According to VASP (PBEsol), Zn-doped GaP (10^16.8 cm⁻³) grown at 620 °C with an anion share of 0.8 has a log10 of the hole concentration in cm⁻³ of 16.78, an acceptor ionization energy of 0.0404 eV and a solute supersaturation Δμ of -0.872 eV.